Simulation summary

Within WC, the tetragonal La₃AuGa₂ (110) surface in P4/mmm, tetragonal (7.9 Å thick) is found to have an E_vac − EF of 2.66 eV.

Within GGA-PBEsol, the rhombohedral Pd₃Ge₄ (112̄0) surface in R3̄m, rhombohedral (7.9 Å thick) is found to have an E_vac − EF of 4.66 eV.

Within r2SCAN+D3(BJ)-ATM+SOC, the (100) surface of SrCu2Si2 in I4/mmm (6.2 Å film) is found to have an E_vac − EF of 3.86 eV.

Within BLYP, the cubic plutonium monoantimonide (001) surface in Fm3̄m, cubic (12.3 Å thick) is found to have an E_vac − EF of 3.90 eV.

the rhombohedral Pt₃AuSb₈ (0001) surface in R3̄, rhombohedral (11.3 Å thick) was studied in HSE, where its E_vac − EF equals 4.38 eV.

The (0001) surface of Ta4Nb3 in R-3m (6.6 Å film) was studied in v2-sregTM, where its E_vac − EF equals 3.88 eV.

Within HISS, the tetragonal Zr₄TaC₄ (100) surface in I4/m, tetragonal (14.5 Å thick) is found to have an E_vac − EF of 3.16 eV.

Within r2SCAN+SOC, the hexagonal Sc₄InGaN₂ (112̄0) surface in P6̄m2, hexagonal (6.4 Å thick) is found to have an E_vac − EF of 2.98 eV.

Within HSE, the tetragonal YbFe₂Ge₂ (100) surface in I4/mmm, tetragonal (5.8 Å thick) (remark: doubtful) is found to have an E_vac − EF of 3.83 eV.

the tetragonal CaRuIrSi₂ (100) surface in I4̄m2, tetragonal (4.1 Å thick) was studied in rev-vdW-DF2, where its E_vac − EF equals 4.35 eV.

the tetragonal AgAl₃ (001) surface in P4/nmm, tetragonal (15.8 Å thick) was studied in r2SCAN+SOC, where its E_vac − EF equals 4.75 eV.

Within HISS, the monoclinic Ag₄Cu (001) surface in C2/c, monoclinic (9.2 Å thick) is found to have an E_vac − EF of 4.42 eV.

the tetragonal Cu₈Si (100) surface in I4/mmm, tetragonal (15.0 Å thick) was studied in GGA-PBEsol, where its E_vac − EF equals 4.42 eV.

Within GGA-PBEsol, the (11-20) surface of PdAg5Sn2 in P3m1 (7.7 Å film) is found to have an E_vac − EF of 4.28 eV.

Within GGA-PBEsol, the (100) surface of TaNbN2 in Imm2 (8.7 Å film) (remark: doubtful) is found to have an E_vac − EF of 4.81 eV.

the hexagonal Mg₄Zn₃ (0001) surface in P6₃/m, hexagonal (11.5 Å thick) was studied in r²SCAN, where its E_vac − EF equals 3.92 eV.

A sheet of MoReS4 in Pc (1 layer) was studied in r2SCAN+D3(BJ), where its E_vac − EF equals 4.52 eV.

the orthorhombic TaNb₂Mo₂Si₁₀ (001) surface in Fmmm, orthorhombic (11.4 Å thick) was studied in GGA-PBEsol, where its E_vac − EF equals 3.88 eV.

Within r²SCAN, the (010) surface of Au3In5Sb in Imm2 (13.9 Å film) is found to have an E_vac − EF of 4.26 eV.

A (112̄0)-cut slab of RhPd (≈10-Å-thick layer) was studied in N12, where its E_vac − EF equals 4.53 eV.

Within HSE, the tetragonal HfNb₂N (100) surface in P4/nmm, tetragonal (8.1 Å thick) is found to have an E_vac − EF of 3.35 eV.

the rhombohedral Y₄Rh₂Au (101̄1) surface in R3̄m, rhombohedral (12.4 Å thick) was studied in r2SCAN+SOC, where its E_vac − EF equals 2.94 eV.

The (11-20) surface of SrMgGa4 in P-6m2 (4.4 Å film) was studied in HSE, where its E_vac − EF equals 3.71 eV.

Within r²SCAN, the cubic MoAl (001) surface in Fd3̄m, cubic (7.7 Å thick) is found to have an E_vac − EF of 4.08 eV.